Computed values

- ordered Sc<sub>0.625</sub>Al<sub>0.375</sub>N in R-3m, at 12 GPa: PBE0 calculated E<sub>gap</sub> 2.07 eV
- GaBP<sub>2</sub> in P3m1: DFT-PBEsol E<sub>form</sub> -0.15 eV/atom
- B2NAs in P-4m2: DFT-PBE mean atomic volume 9.7 Å³ per atom
- ordered Hf<sub>0.75</sub>Ti<sub>0.25</sub>O<sub>2</sub> in P-4m2: r²SCAN0 calculated E<sub>gap</sub> 4.94 eV